First-principles data

BiSrF₅ (No. 15)
functional: hybrid DFT (HSE06)
calculated band gap E_g: 6.01 eV

Sc2SbS (Pnma), (001) surface, 6.5 Å film
functional: DFT (PBEsol)
calculated band gap E_g: 0.00 eV